DFT-r2SCAN predicts that Mn5Rh6Sb (manganese rhodium antimonide) [Immm] has an average Bader volume of Mn of 10.6 Å3, an average Bader volume of Rh of 17.4 Å3 and an average Bader volume of Sb of 15.8 Å3. DFT-r2SCAN predicts that intermetallic ScNiZn3 [Pm-3m] has an average Bader volume of Sc of 11.1 Å3, an average Bader volume of Ni of 14.9 Å3 and an average Bader volume of Zn of 16.1 Å3. DFT-r2SCAN predicts that intermetallic Mn6FeCo [P4/mmm] has an average Bader volume of Mn of 12.4 Å3, an average Bader volume of Fe of 13.4 Å3 and an average Bader volume of Co of 13.8 Å3. DFT-r2SCAN gives intermetallic Ag2In5 [I4/mmm] an average Bader volume of Ag of 19.3 Å3 and an average Bader volume of In of 24.9 Å3. r²SCAN+rVV10 predicts that Ca6Pb2NCl [Fm-3m] has an average Bader volume of Ca of 15.4 Å3, an average Bader volume of Pb of 61.4 Å3, an average Bader volume of N of 18.6 Å3 and an average Bader volume of Cl of 26.2 Å3. r²SCAN+U predicts that MoO2Te [P-1] has an average Bader volume of Mo of 13.0 Å3, an average Bader volume of O of 11.9 Å3 and an average Bader volume of Te of 24.7 Å3. DFT-r2SCAN gives intermetallic MoRhPt [Imm2] an average Bader volume of Mo of 12.7 Å3, an average Bader volume of Rh of 14.6 Å3 and an average Bader volume of Pt of 16.7 Å3. DFT-r2SCAN predicts that Ba3Ca3Mn2N8 [P212121] has an average Bader volume of Ba of 24.6 Å3, an average Bader volume of Ca of 12.9 Å3, an average Bader volume of Mn of 7.9 Å3 and an average Bader volume of N of 17.3 Å3. r²SCAN+rVV10 gives SnGe2As4 [P-42m] an average Bader volume of Sn of 24.6 Å3, an average Bader volume of Ge of 20.1 Å3 and an average Bader volume of As of 26.8 Å3. r²SCAN+rVV10 predicts that CaPb2US6 (calcium lead uranium sulfide) [P21/c] has an average Bader volume of Ca of 13.2 Å3, an average Bader volume of Pb of 24.2 Å3, an average Bader volume of U of 17.2 Å3 and an average Bader volume of S of 28.9 Å3. DFT-r2SCAN gives Lu2Te4O11 [C2/c] an average Bader volume of Lu of 11.5 Å3, an average Bader volume of Te of 17.2 Å3 and an average Bader volume of O of 13.5 Å3. DFT-r2SCAN gives Li7N2Br [Cmmm] an average Bader volume of Li of 3.7 Å3, an average Bader volume of N of 31.8 Å3 and an average Bader volume of Br of 41.2 Å3. DFT-r2SCAN gives Li3LaU2Se6 (lithium lanthanum uranium selenide) [C2/m] an average Bader volume of Li of 4.3 Å3, an average Bader volume of La of 21.9 Å3, an average Bader volume of U of 22.4 Å3 and an average Bader volume of Se of 37.1 Å3. DFT-r2SCAN predicts that delta-Ti3Hg [Pm-3m] has an average Bader volume of Ti of 14.3 Å3 and an average Bader volume of Hg of 29.0 Å3. DFT-r2SCAN predicts that Bi2SiO5 [Pnma] has an average Bader volume of Bi of 19.5 Å3, an average Bader volume of Si of 2.8 Å3 and an average Bader volume of O of 14.5 Å3. DFT-r2SCAN gives HfMo3Fe8 [P3m1] an average Bader volume of Hf of 13.1 Å3, an average Bader volume of Mo of 16.4 Å3 and an average Bader volume of Fe of 12.4 Å3.